Relaxed structures from a DFT study of O on As's site in InAl3As4 (P-43m)

They can include metastable forms and reference structures, such as a clean host or a free molecule. Learned potentials proposed many of the starting structures, and made any amorphous part.

A periodic cell (Al18As23In6O, charge +1), relaxed in r2SCAN with forces of up to 0.14 eV/Å left:
48
Lattice="-5.7807 -5.7807 5.7807 -5.7807 5.7807 5.7807 -5.7807 0 -11.5614" pbc="T T T"
As -7.29 -1.491 -10.008
As -7.263 1.485 -7.259
Al -8.356 -2.613 -6.125
Al -8.639 2.911 -5.775
In -11.597 -0.018 -5.735
In -5.774 -0.011 -5.723
In -11.507 -5.721 -5.609
As -10.042 1.498 -4.302
As -12.952 -1.664 -4.237
As -7.316 -1.549 -4.236
O -10.352 -4.568 -3.777
Al -11.364 -3.26 -2.974
Al -8.718 -0.008 -2.876
Al -11.52 2.888 -2.908
Al -5.873 2.954 -2.879
Al -2.901 0.008 -2.842
As -7.4 -4.28 -1.564
As -10.07 -1.622 -1.578
As -13.012 1.435 -1.568
As -4.301 -1.521 -1.498
As -7.311 1.492 -1.498
As -10.081 4.298 -1.503
As -15.822 -1.44 -1.431
Al -8.674 -2.886 0.013
In -11.558 -0.106 -0.016
In -5.789 0.003 0.023
Al -8.678 2.9 -0.002
As -7.278 -1.526 1.527
As -13.219 -1.378 1.545
As -10.065 1.467 1.466
As -4.297 1.55 1.525
As -7.313 4.296 1.522
As -10.085 -4.233 1.556
Al -14.811 0.213 2.806
Al -5.764 -2.95 2.867
Al -8.674 -0.004 2.892
Al -2.903 0.049 2.898
Al -11.566 2.822 2.894
Al -5.803 2.936 2.937
As -4.321 -1.484 4.24
As -10.073 -1.501 4.271
As -7.287 1.499 4.294
As -7.236 -4.273 4.352
In -11.631 -0.004 5.727
Al -8.677 -2.87 5.789
Al -8.672 2.895 5.777
As -10.044 1.453 7.25
Al -8.634 -0.079 8.622

A periodic cell (Al18As23In6O, charge -1), relaxed in r2SCAN with forces of up to 0.19 eV/Å left:
48
Lattice="-5.7807 -5.7807 5.7807 -5.7807 5.7807 5.7807 -5.7807 0 -11.5614" pbc="T T T"
As -7.314 -1.43 -10.023
Al -8.781 -0.123 -8.531
As -7.442 1.493 -7.24
As -10.082 -1.707 -7.071
In -5.785 0.013 -5.862
Al -8.763 2.962 -5.773
Al -8.552 -3.199 -5.574
In -11.545 -5.166 -5.146
O -9.071 -4.487 -4.493
As -7.251 -1.516 -4.31
As -10.089 1.501 -4.278
Al -11.804 -3.144 -3.134
Al -8.7 -0.053 -2.945
Al -2.882 0.016 -2.861
Al -5.787 2.861 -2.92
Al -11.56 2.954 -2.925
As -10.113 -1.706 -1.728
As -9.989 4.454 -1.705
As -7.255 -4.255 -1.551
As -13.008 1.513 -1.556
As -4.281 -1.477 -1.48
As -7.322 1.484 -1.536
As -16.015 -1.245 -1.229
In -11.516 -0.112 -0.161
Al -8.693 -2.906 -0.072
Al -8.688 2.978 -0.101
In -5.807 0.042 0.047
As -13.005 -1.539 1.445
As -10.074 1.511 1.39
As -10.048 -4.292 1.475
As -7.325 -1.513 1.497
As -7.304 4.29 1.506
As -4.333 1.524 1.636
Al -14.309 0.213 2.565
Al -8.699 0.035 2.854
Al -11.525 2.914 2.87
Al -5.861 -2.904 2.968
Al -5.805 3.009 3.035
As -10.105 -1.49 4.251
As -7.321 1.508 4.311
As -7.32 -4.294 4.366
Al -8.764 -2.889 5.791
In -5.844 -0.052 5.832
In -11.575 0.024 5.784
Al -8.676 2.931 5.828
As -7.461 -1.469 7.323
As -10.105 1.55 7.323
Al -8.778 0.033 8.771

A periodic cell (Al18As23In6O, atomic moments summing to 0.4 μB), relaxed in r2SCAN with forces of up to 0.14 eV/Å left:
48
Lattice="-5.7807 -5.7807 5.7807 -5.7807 5.7807 5.7807 -5.7807 0 -11.5614" pbc="T T T"
As -7.286 -1.439 -10.001
Al -8.754 -0.091 -8.545
As -7.395 1.475 -7.217
As -10.066 -1.677 -7.099
In -5.781 -0.034 -5.809
Al -8.733 2.938 -5.749
Al -8.66 -3.21 -5.559
In -11.472 -5.454 -5.438
O -9.34 -4.492 -4.496
As -7.298 -1.556 -4.296
As -10.092 1.506 -4.258
Al -11.8 -2.952 -2.936
Al -5.753 -2.866 -2.898
Al -8.685 -0.033 -2.934
Al -2.874 0.013 -2.853
Al -11.56 2.936 -2.873
Al -5.798 2.888 -2.909
As -10.001 4.443 -1.676
As -7.298 -4.255 -1.577
As -10.085 -1.639 -1.648
As -4.274 -1.477 -1.48
As -13.044 1.512 -1.507
As -7.311 1.494 -1.532
As -15.926 -1.35 -1.347
In -11.52 -0.067 -0.102
Al -8.679 2.977 -0.092
Al -8.687 -2.917 -0.04
In -5.805 0.03 0.032
As -10.062 1.532 1.418
As -10.059 -4.29 1.501
As -13.038 -1.496 1.463
As -7.32 -1.509 1.499
As -7.298 4.304 1.499
As -4.318 1.506 1.613
Al -14.421 0.229 2.559
Al -5.822 -2.875 2.935
Al -8.696 0.031 2.861
Al -5.813 2.969 2.975
As -10.088 -1.497 4.26
As -7.308 1.51 4.297
As -7.289 -4.25 4.356
Al -8.748 -2.889 5.81
In -11.585 0.028 5.752
In -5.808 -0.023 5.803
Al -8.659 2.933 5.806
As -7.411 -1.456 7.295
As -10.094 1.55 7.293
Al -8.741 0.05 8.728

A periodic cell (Al18As23In6O, charge +1), relaxed in r2SCAN:
48
Lattice="-5.7807 -5.7807 5.7807 -5.7807 5.7807 5.7807 -5.7807 0 -11.5614" pbc="T T T"
As -7.331 -1.53 -9.995
Al -8.678 -0.02 -8.567
As -7.18 1.535 -7.362
As -10.044 -1.608 -7.141
In -5.832 -0.037 -5.783
Al -8.619 2.902 -5.785
Al -8.844 -3.065 -5.445
As -12.939 -1.6 -4.26
As -10.065 1.516 -4.282
As -7.329 -1.533 -4.242
O -9.841 -4.046 -4.052
Al -11.225 -3.063 -3.067
Al -14.373 -0.022 -2.899
Al -8.661 0.036 -2.885
Al -2.946 0.035 -2.916
Al -11.571 2.898 -2.836
As -10.011 -1.535 -1.551
As -10.059 4.426 -1.62
As -7.324 -4.235 -1.546
As -15.792 -1.531 -1.542
As -4.283 -1.487 -1.51
As -7.291 1.553 -1.507
As -13.155 1.53 -1.402
In -11.565 -0.043 -0.062
Al -8.693 2.976 -0.063
Al -8.661 -2.878 0.018
In -5.801 0.016 -0.01
As -10.066 1.523 1.432
As -10.131 -4.233 1.492
As -7.263 -1.505 1.526
As -13.177 -1.356 1.508
As -4.279 1.472 1.542
As -7.315 4.319 1.489
Al -14.639 0.356 2.704
Al -5.733 -2.893 2.901
Al -11.623 -2.798 2.887
Al -8.677 0.029 2.861
Al -11.548 2.896 2.879
Al -5.816 2.889 2.852
As -7.312 -4.233 4.267
As -10.045 -1.488 4.274
As -7.3 1.523 4.27
In -6.008 5.543 5.565
In -11.597 0.004 5.729
Al -8.681 -2.88 5.829
In -5.799 0.012 5.766
Al -8.708 2.881 5.771
As -10.049 1.464 7.275

A periodic cell (Al18As23In6O, atomic moments summing to 0.5 μB), relaxed in r2SCAN with forces of up to 0.13 eV/Å left:
48
Lattice="-5.7807 -5.7807 5.7807 -5.7807 5.7807 5.7807 -5.7807 0 -11.5614" pbc="T T T"
Al -8.66 -0.097 -8.566
As -7.179 1.483 -7.35
As -10.062 4.223 -7.271
As -10.04 -1.657 -7.121
In -5.818 -0.067 -5.763
In -11.574 -0.039 -5.765
Al -8.632 2.863 -5.797
In -11.502 5.759 -5.675
Al -8.841 -3.102 -5.414
As -10.065 1.484 -4.257
As -12.943 -1.646 -4.231
As -7.314 -1.564 -4.224
As -13.098 4.217 -4.24
O -9.758 -4.004 -3.962
Al -11.222 -3.102 -3.042
Al -14.397 -0.1 -2.856
Al -8.665 -0.007 -2.866
Al -2.918 -0.019 -2.861
Al -5.836 2.927 -2.874
Al -11.611 2.86 -2.829
As -10.067 4.37 -1.605
As -7.316 -4.293 -1.514
As -10.014 -1.57 -1.513
As -4.281 -1.544 -1.479
As -7.288 1.5 -1.478
As -13.167 1.478 -1.374
Al -8.658 -2.926 0.042
In -11.57 -0.08 -0.028
In -5.782 -0.03 0.031
Al -8.693 2.933 -0.043
As -10.11 -4.291 1.526
As -13.174 -1.422 1.527
As -10.061 1.48 1.463
As -7.316 4.261 1.519
As -7.261 -1.556 1.553
As -4.272 1.435 1.578
Al -14.642 0.305 2.718
Al -8.678 -0.028 2.89
Al -11.552 2.853 2.909
Al -5.808 2.857 2.906
Al -5.759 -2.964 2.954
As -7.281 -4.345 4.325
As -10.046 -1.545 4.305
As -7.301 1.466 4.293
Al -8.653 -2.952 5.831
In -11.586 -0.044 5.774
Al -8.688 2.839 5.804
As -10.046 1.419 7.31

A periodic cell (Al18As23In6O, charge -1), relaxed in r2SCAN with forces of up to 0.23 eV/Å left:
48
Lattice="-5.7807 -5.7807 5.7807 -5.7807 5.7807 5.7807 -5.7807 0 -11.5614" pbc="T T T"
Al -8.606 -0.015 -8.71
As -7.1 1.529 -7.473
Al -8.601 2.803 -5.904
In -5.754 -0.012 -5.822
Al -8.982 -2.756 -5.574
O -10.194 -3.257 -4.41
As -7.315 -1.455 -4.294
As -10.075 1.503 -4.292
Al -11.354 -2.756 -3.188
Al -5.861 -2.916 -2.93
Al -8.67 0.036 -2.875
Al -5.752 2.834 -2.892
Al -2.791 -0.009 -2.773
Al -11.702 2.806 -2.835
As -7.489 -4.37 -1.71
As -10.069 -1.475 -1.516
As -4.308 -1.549 -1.526
As -7.268 1.497 -1.466
As -10.115 4.158 -1.512
As -13.305 1.534 -1.359
Al -8.701 -2.937 -0.058
In -11.659 -0.019 -0.035
In -5.769 -0.046 0.028
Al -8.698 2.86 0.019
In -16.807 -0.052 0.531
As -9.993 -4.338 1.534
As -13.05 -1.633 1.462
As -7.303 -1.582 1.496
As -10.113 1.462 1.489
As -4.262 1.492 1.506
As -7.304 4.27 1.499
Al -14.757 -0.199 2.571
Al -5.806 -2.949 2.942
Al -8.704 -0.047 2.855
Al -5.79 2.885 2.878
As -4.301 -1.452 4.219
As -7.333 1.497 4.219
As -10.045 -1.552 4.276
As -4.299 4.231 4.292
As -7.063 -4.413 4.52
In -11.667 -0.012 5.661
In -5.813 0.028 5.734
Al -8.614 -2.925 5.786
Al -8.698 2.865 5.766
As -10.139 1.47 7.235
As -7.278 4.232 7.249
As -7.327 -1.428 7.272
Al -8.761 -0.008 8.691

A periodic cell (Al36As47In12O, charge +1), relaxed in r2SCAN with forces of up to 0.10 eV/Å left:
96
Lattice="5.7807 11.5614 5.7807 5.7807 5.7807 -11.5614 -5.7807 11.5614 -5.7807" pbc="T T T"
In 0.036 17.39 -17.171
O 1.221 18.55 -15.326
Al 2.532 17.534 -14.532
Al 0.003 14.423 -14.422
As 1.474 15.847 -13.064
As 4.17 18.842 -13.145
As 4.26 24.611 -13.074
Al 2.902 14.464 -11.584
Al 2.902 20.233 -11.558
In 5.779 23.119 -11.558
Al 2.907 8.674 -11.531
In 0.002 11.557 -11.549
In 5.745 11.572 -11.522
In -0.023 17.322 -11.53
As 1.573 13.029 -10.07
As 4.278 15.841 -10.066
As 1.51 18.838 -10.058
As 7.28 18.825 -10.056
As 4.287 21.607 -10.051
As 4.418 9.9 -10.018
As -1.518 15.822 -10.033
As 7.286 24.617 -10.048
Al 5.991 8.302 -8.754
Al 2.969 11.477 -8.684
Al 8.639 11.543 -8.676
Al 0.069 14.445 -8.709
Al 5.787 14.46 -8.674
Al 2.898 17.34 -8.673
Al 0.014 20.229 -8.68
Al 5.791 20.219 -8.663
Al 2.89 23.102 -8.676
Al 8.663 23.1 -8.668
Al 8.688 17.329 -8.645
As 7.287 9.944 -7.366
As 4.29 7.258 -7.296
As 1.504 10.05 -7.295
As -1.445 13.026 -7.342
As 4.284 13.053 -7.31
As 1.516 15.839 -7.278
As 7.286 15.84 -7.272
As 4.272 18.847 -7.283
As 1.506 21.61 -7.282
As 7.29 21.603 -7.266
As 4.263 24.61 -7.281
As 10.112 18.857 -7.223
Al -2.57 14.772 -6.146
Al -2.885 8.678 -5.751
Al 2.91 8.673 -5.806
In 5.803 11.507 -5.849
Al 2.903 14.434 -5.786
Al 8.676 14.445 -5.786
In 5.778 17.348 -5.77
In 0.026 17.391 -5.789
Al 2.886 20.224 -5.775
Al 2.89 26.007 -5.783
In 0.006 11.53 -5.747
As 1.467 7.343 -4.3
As 4.295 10.047 -4.297
As 7.292 13.034 -4.305
As 1.518 13.055 -4.278
As -1.499 15.831 -4.278
As 4.274 15.83 -4.277
As 7.292 18.839 -4.261
As 4.268 21.608 -4.269
As -1.653 10.188 -4.246
As 10.058 15.828 -4.228
As 1.502 18.875 -4.224
Al 2.88 5.839 -2.931
Al -0.075 8.739 -2.905
Al 2.901 11.54 -2.902
Al -0.005 14.404 -2.893
Al 5.778 14.42 -2.912
Al 2.88 17.319 -2.878
Al 8.651 17.324 -2.857
Al 5.775 20.216 -2.886
Al 2.871 23.114 -2.908
Al -0.023 20.269 -2.846
As 1.458 4.337 -1.553
As -1.513 7.282 -1.521
As 4.265 7.307 -1.514
As 1.485 10.063 -1.521
As 4.263 13.06 -1.519
As 1.482 15.813 -1.508
As 7.263 15.811 -1.503
As 4.253 18.85 -1.5
As 1.508 21.683 -1.421
Al 2.873 8.682 -0.003
In -0.049 11.576 -0.048
In 5.771 11.557 -0.016
Al 2.877 14.431 -0.002
In 5.77 17.339 -0.001
As 1.507 7.29 1.507
As 4.271 10.061 1.506
As 7.285 13.056 1.494
As 4.268 15.819 1.501
Al 5.782 14.429 2.866

A periodic cell (Al36As47In12O, charge -1), relaxed in r2SCAN:
96
Lattice="5.7807 11.5614 5.7807 5.7807 5.7807 -11.5614 -5.7807 11.5614 -5.7807" pbc="T T T"
Al -0.021 14.51 -14.462
Al 2.863 23.053 -14.46
As 1.559 15.993 -13.243
As 4.267 13.041 -13.067
As 4.23 24.613 -13.069
Al 2.87 14.525 -11.664
In -0.002 17.327 -11.616
Al 2.842 20.212 -11.631
In 5.761 23.146 -11.544
In 5.804 6.386 -10.944
As 4.176 10.077 -10.099
As 7.274 13.035 -10.053
As 1.501 13.125 -10.113
As -1.513 15.829 -10.075
As 4.257 15.836 -10.081
As 1.49 18.832 -10.077
As 4.216 21.611 -10.1
As 7.271 18.842 -10.029
As 7.272 24.657 -10.045
Al 5.57 8.417 -8.925
Al 2.852 11.589 -8.707
Al 5.763 14.439 -8.69
Al 0.006 14.47 -8.69
Al 2.875 17.334 -8.677
Al -0.012 20.203 -8.672
Al 5.725 20.238 -8.692
Al 2.858 23.116 -8.681
Al 8.629 23.118 -8.667
Al -2.948 11.525 -8.57
Al 8.675 17.34 -8.626
As 7.187 9.864 -7.481
As 4.172 7.238 -7.267
As 1.54 10.022 -7.309
As -1.446 13.04 -7.325
As 4.256 13.056 -7.304
As 1.493 15.849 -7.265
As 7.256 15.826 -7.286
As 4.235 18.854 -7.284
As 1.48 21.606 -7.277
As 7.196 21.64 -7.294
As 4.242 24.654 -7.308
As 10.057 18.824 -7.223
In 5.787 11.458 -5.896
Al -2.945 8.745 -5.787
In 0.042 11.518 -5.82
Al 2.886 14.442 -5.776
Al 8.663 14.46 -5.771
In 5.759 17.347 -5.782
Al 8.602 20.239 -5.831
In 5.714 23.153 -5.758
Al 2.861 8.626 -5.741
In 0.008 17.37 -5.731
Al 2.862 20.232 -5.748
Al -2.746 14.132 -5.557
O -3.259 12.848 -4.473
As -1.43 10.003 -4.299
As 4.278 10.036 -4.29
As 1.51 13.048 -4.274
As 7.244 13.016 -4.329
As -1.473 15.809 -4.257
As 4.253 15.84 -4.268
As 10.052 15.881 -4.3
As 7.274 18.831 -4.267
As 1.514 7.199 -4.211
As 1.474 18.906 -4.183
As 4.232 21.622 -4.235
Al -2.742 11.758 -3.195
Al 0.015 8.622 -2.873
Al 2.889 11.533 -2.89
Al 5.741 14.401 -2.908
Al 0.048 14.47 -2.858
Al 8.604 17.257 -2.864
Al 2.887 17.358 -2.864
Al 5.77 20.222 -2.889
Al -0.003 2.864 -2.806
Al 2.88 5.66 -2.795
Al 0.001 20.343 -2.736
As 4.258 7.262 -1.491
As 1.512 10.029 -1.491
As 4.244 13.047 -1.489
As -1.483 13.08 -1.527
As 7.198 15.788 -1.48
As 1.527 15.855 -1.459
As 4.245 18.882 -1.483
As 1.575 4.084 -1.326
As 1.35 21.858 -1.235
In 0.007 5.721 -0.011
Al 2.898 8.653 0.035
In 0.003 11.559 -0.009
In 5.776 11.565 0.028
Al 2.891 14.445 0.044
Al 8.631 14.428 0.015
In 5.731 17.342 0.026
As 4.275 10.059 1.539
As 7.279 13.055 1.555
As 4.275 15.819 1.563

A periodic cell (Al36As47In12O, atomic moments summing to 0.4 μB), relaxed in r2SCAN:
96
Lattice="5.7807 11.5614 5.7807 5.7807 5.7807 -11.5614 -5.7807 11.5614 -5.7807" pbc="T T T"
Al 2.875 23.071 -14.46
Al 0.007 14.475 -14.434
As 1.548 15.977 -13.219
As 4.261 13.053 -13.067
As 4.244 24.608 -13.061
Al 2.872 14.519 -11.639
In 0.014 17.313 -11.579
Al 2.862 20.202 -11.598
In 5.77 23.129 -11.542
In 5.892 6.07 -11.258
As 4.199 10.097 -10.101
As 1.49 13.122 -10.091
As -1.514 15.823 -10.059
As 4.261 15.837 -10.071
As 1.497 18.832 -10.059
As 4.24 21.601 -10.083
As 7.281 13.044 -10.047
As 7.277 18.833 -10.038
As 7.281 24.633 -10.039
Al 5.557 8.629 -8.709
Al 2.852 11.595 -8.685
Al 5.771 14.444 -8.683
Al -0.011 14.46 -8.658
Al 2.875 17.326 -8.665
Al -0.01 20.203 -8.663
Al 5.745 20.223 -8.68
Al 2.874 23.103 -8.673
Al 8.647 23.106 -8.661
Al -2.906 11.537 -8.622
Al 8.68 17.328 -8.634
As 7.227 9.944 -7.389
As 1.535 10.024 -7.297
As -1.482 13.037 -7.284
As 4.262 13.064 -7.295
As 1.49 15.839 -7.257
As 7.27 15.828 -7.278
As 4.243 18.846 -7.283
As 1.487 21.601 -7.275
As 7.229 21.621 -7.286
As 4.255 24.636 -7.299
As 4.199 7.233 -7.244
As 10.072 18.857 -7.229
Al -2.909 8.695 -5.767
In 0.04 11.525 -5.806
In 5.781 11.517 -5.831
Al 2.884 14.441 -5.767
Al 8.682 14.466 -5.776
In 5.759 17.342 -5.779
Al 2.862 20.216 -5.756
Al 8.616 20.232 -5.794
In 5.741 23.137 -5.76
Al 2.864 8.64 -5.726
In -0.03 17.329 -5.737
Al -2.864 14.11 -5.55
O -3.535 12.82 -4.492
As -1.467 10.038 -4.293
As 4.281 10.044 -4.273
As 7.28 13.047 -4.296
As 1.507 13.051 -4.266
As -1.526 15.765 -4.259
As 4.263 15.834 -4.265
As 10.084 15.876 -4.257
As 7.272 18.832 -4.263
As 4.25 21.605 -4.254
As 1.505 7.218 -4.206
As 1.474 18.86 -4.215
Al -2.86 11.757 -3.207
Al -0.002 8.649 -2.873
Al 2.888 11.542 -2.882
Al 5.76 14.421 -2.893
Al 0.027 14.458 -2.861
Al 2.884 17.337 -2.866
Al 8.622 17.295 -2.869
Al 5.77 20.22 -2.88
Al 0.016 2.884 -2.835
Al 2.882 5.676 -2.798
Al -0.01 20.278 -2.801
As -1.53 13.067 -1.561
As 4.255 7.266 -1.485
As 1.505 10.04 -1.492
As 4.258 13.054 -1.492
As 1.516 15.839 -1.466
As 7.239 15.805 -1.484
As 4.254 18.858 -1.488
As 1.439 21.737 -1.357
As 1.562 4.102 -1.337
In 0.02 5.753 -0.021
Al 2.89 8.661 0.029
In -0.02 11.562 -0.023
In 5.78 11.563 0.019
Al 2.893 14.44 0.035
Al 8.65 14.429 0.014
In 5.755 17.339 0.023
As 4.279 10.056 1.53
As 7.284 13.054 1.54
As 4.281 15.819 1.546

A periodic cell (Al18As23In6O, charge -1), relaxed in r2SCAN with forces of up to 0.15 eV/Å left:
48
Lattice="-5.7807 -5.7807 5.7807 -5.7807 5.7807 5.7807 -5.7807 0 -11.5614" pbc="T T T"
Al -8.62 -0.063 -8.65
As -7.112 1.51 -7.428
As -10.049 -1.56 -7.214
Al -8.596 2.848 -5.875
In -5.737 -0.035 -5.82
Al -8.864 -2.892 -5.466
In -11.195 5.616 -5.423
As -12.984 -1.541 -4.275
As -7.281 -1.455 -4.266
As -10.072 1.515 -4.293
O -9.839 -3.619 -4.061
Al -11.239 -2.888 -3.082
Al -5.83 -2.918 -2.909
Al -8.664 0.049 -2.885
Al -2.837 0.002 -2.825
Al -11.667 2.848 -2.829
As -7.476 -4.337 -1.707
As -10.07 4.324 -1.648
As -10.024 -1.469 -1.494
As -4.297 -1.543 -1.527
As -7.276 1.523 -1.486
As -13.251 1.509 -1.372
Al -8.725 2.94 -0.065
Al -8.657 -2.93 -0.035
In -11.636 -0.043 -0.02
In -5.779 -0.039 0.004
As -10.092 1.496 1.447
As -10.045 -4.288 1.521
As -7.266 -1.578 1.519
As -13.183 -1.461 1.498
As -4.257 1.449 1.513
As -7.319 4.272 1.475
Al -14.986 0.291 2.342
Al -8.699 -0.036 2.839
Al -5.806 2.854 2.839
Al -11.603 -2.858 2.856
Al -5.772 -2.98 2.952
As -7.327 1.482 4.224
As -4.289 4.178 4.219
As -10.039 -1.552 4.269
As -7.117 -4.429 4.454
In -11.676 -0.018 5.642
In -5.799 0.022 5.744
Al -8.604 -2.953 5.787
Al -8.723 2.833 5.763
As -10.118 1.414 7.236
As -7.341 4.181 7.266
Al -8.69 -0.066 8.676

A periodic cell (Al18As23In6O, charge +1), relaxed in r2SCAN with forces of up to 0.12 eV/Å left:
48
Lattice="-5.7807 -5.7807 5.7807 -5.7807 5.7807 5.7807 -5.7807 0 -11.5614" pbc="T T T"
As -7.219 -1.444 -10.029
Al -8.701 -0.08 -8.6
As -10.018 -1.674 -7.16
As -7.324 1.429 -7.198
In -5.756 -0.11 -5.759
In -11.515 -0.013 -5.823
Al -8.688 2.89 -5.739
Al -8.747 -3.256 -5.579
O -9.546 -4.562 -4.567
As -7.351 -1.609 -4.296
As -10.082 1.497 -4.262
Al -5.767 -2.879 -2.897
Al -8.654 -0.009 -2.938
Al -2.848 -0.004 -2.861
Al -11.554 2.911 -2.858
Al -5.787 2.892 -2.9
Al -11.917 -2.608 -2.576
As -10.007 4.412 -1.671
As -7.339 -4.283 -1.62
As -10.009 -1.562 -1.545
As -15.798 -1.486 -1.501
As -4.247 -1.503 -1.511
As -13.068 1.491 -1.506
As -7.282 1.492 -1.525
Al -8.663 2.966 -0.096
Al -8.663 -2.968 -0.006
In -11.522 -0.008 -0.033
In -5.785 -0.019 -0.009
In -17.18 0.056 0.065
As -10.034 1.551 1.445
As -10.063 -4.314 1.521
As -13.053 -1.485 1.472
As -7.298 -1.531 1.482
As -7.277 4.297 1.477
As -4.288 1.461 1.563
Al -14.523 0.212 2.526
Al -5.779 -2.88 2.897
Al -8.671 0.005 2.852
Al -5.797 2.908 2.891
As -7.219 -4.27 4.349
As -10.045 -1.519 4.262
As -7.278 1.497 4.266
In -11.585 0.011 5.702
Al -8.709 -2.935 5.801
Al -8.625 2.921 5.774
As -7.327 -1.47 7.236
As -10.078 1.539 7.24
Al -8.695 0.051 8.641

A periodic cell (Al18As23In6O, charge +1), relaxed in HSE06 with forces of up to 0.16 eV/Å left:
48
Lattice="-5.7807 -5.7807 5.7807 -5.7807 5.7807 5.7807 -5.7807 0 -11.5614" pbc="T T T"
As -7.292 -1.495 -10.009
As -7.265 1.48 -7.254
Al -8.336 -2.594 -6.143
Al -8.634 2.919 -5.773
In -11.597 -0.013 -5.729
In -5.773 -0.014 -5.73
In -11.514 -5.735 -5.611
As -10.039 1.503 -4.305
As -12.937 -1.666 -4.239
As -7.312 -1.539 -4.236
O -10.36 -4.568 -3.776
Al -11.364 -3.261 -2.964
Al -8.724 -0.008 -2.872
Al -11.521 2.887 -2.905
Al -2.896 0.011 -2.84
As -7.395 -4.29 -1.563
As -10.076 -1.616 -1.565
As -13.005 1.424 -1.567
As -4.307 -1.515 -1.498
As -7.308 1.49 -1.501
As -10.078 4.295 -1.502
As -15.822 -1.436 -1.432
Al -8.674 -2.894 0.013
In -11.564 -0.111 -0.007
In -5.79 0.007 0.02
Al -8.677 2.897 -0.001
As -7.277 -1.521 1.519
As -10.069 1.461 1.461
As -4.297 1.546 1.522
As -7.31 4.3 1.519
As -10.092 -4.242 1.554
As -13.223 -1.368 1.554
Al -14.821 0.217 2.809
Al -5.763 -2.949 2.86
Al -11.655 -2.824 2.897
Al -8.678 -0.007 2.892
Al -2.904 0.046 2.9
Al -11.565 2.819 2.893
Al -5.802 2.937 2.935
As -4.332 -1.476 4.246
As -10.081 -1.5 4.276
As -7.282 1.492 4.291
As -7.227 -4.27 4.36
In -11.631 -0.003 5.726
Al -8.675 -2.864 5.793
Al -8.672 2.893 5.77
As -10.044 1.448 7.243
Al -8.63 -0.083 8.614

A periodic cell (Al18As23In6O, charge -1), relaxed in HSE06 with forces of up to 0.18 eV/Å left:
48
Lattice="-5.7807 -5.7807 5.7807 -5.7807 5.7807 5.7807 -5.7807 0 -11.5614" pbc="T T T"
Al -8.771 -0.131 -8.532
As -7.438 1.493 -7.238
As -10.085 -1.702 -7.068
In -5.78 0.007 -5.872
Al -8.781 2.966 -5.786
Al -8.548 -3.198 -5.574
In -11.564 -5.156 -5.146
O -9.064 -4.483 -4.494
As -7.247 -1.509 -4.313
As -10.1 1.509 -4.274
Al -11.805 -3.148 -3.138
Al -8.708 -0.053 -2.944
Al -2.885 0.012 -2.862
Al -5.787 2.862 -2.924
Al -11.563 2.961 -2.912
As -10.126 -1.709 -1.734
As -9.98 4.458 -1.704
As -13.009 1.498 -1.555
As -7.255 -4.256 -1.542
As -4.283 -1.475 -1.472
As -7.321 1.482 -1.535
As -16.045 -1.229 -1.21
In -11.512 -0.118 -0.162
Al -8.702 -2.899 -0.073
Al -8.69 2.979 -0.099
In -5.809 0.04 0.047
As -13.01 -1.543 1.434
As -10.081 1.508 1.387
As -10.052 -4.3 1.468
As -7.329 -1.51 1.499
As -1.521 -1.427 1.523
As -7.297 4.289 1.508
As -4.328 1.512 1.633
Al -14.302 0.218 2.561
Al -8.703 0.039 2.859
Al -11.525 2.916 2.873
Al -5.857 -2.901 2.966
Al -5.787 3.012 3.034
As -10.106 -1.494 4.257
As -7.305 1.509 4.308
As -7.316 -4.298 4.363
Al -8.754 -2.889 5.796
In -5.835 -0.05 5.831
In -11.572 0.021 5.787
Al -8.672 2.925 5.826
As -7.451 -1.46 7.325
As -10.104 1.542 7.323
Al -8.791 0.018 8.781

A periodic cell (Al18As23In6O, net moment 1 μB), relaxed in HSE06 with forces of up to 0.15 eV/Å left:
48
Lattice="-5.7807 -5.7807 5.7807 -5.7807 5.7807 5.7807 -5.7807 0 -11.5614" pbc="T T T"
As -7.29 -1.44 -9.996
Al -8.762 -0.098 -8.538
As -7.393 1.464 -7.209
As -10.07 -1.683 -7.091
In -5.771 -0.037 -5.813
Al -8.741 2.942 -5.751
Al -8.649 -3.211 -5.554
In -11.504 -5.451 -5.434
O -9.31 -4.478 -4.489
As -7.288 -1.549 -4.3
As -10.097 1.505 -4.26
Al -11.814 -2.949 -2.931
Al -8.684 -0.032 -2.937
Al -2.875 0.011 -2.857
Al -11.555 2.94 -2.868
Al -5.798 2.884 -2.91
As -10.084 -1.642 -1.651
As -9.993 4.447 -1.678
As -7.289 -4.263 -1.57
As -4.277 -1.474 -1.478
As -13.04 1.507 -1.51
As -7.312 1.493 -1.527
As -15.942 -1.339 -1.335
In -11.521 -0.074 -0.106
Al -8.681 2.979 -0.09
Al -8.684 -2.921 -0.041
In -5.807 0.031 0.031
As -10.066 1.527 1.409
As -10.061 -4.294 1.496
As -13.037 -1.499 1.461
As -7.319 -1.507 1.496
As -7.292 4.306 1.497
As -4.321 1.498 1.613
Al -14.409 0.232 2.56
Al -5.822 -2.875 2.937
Al -8.698 0.032 2.859
Al -11.531 2.912 2.881
Al -5.809 2.97 2.977
As -10.094 -1.491 4.26
As -7.305 1.506 4.3
As -7.296 -4.25 4.356
Al -8.758 -2.889 5.808
In -11.582 0.028 5.757
In -5.804 -0.023 5.799
Al -8.66 2.931 5.805
As -7.41 -1.452 7.285
As -10.095 1.548 7.294
Al -8.747 0.046 8.734
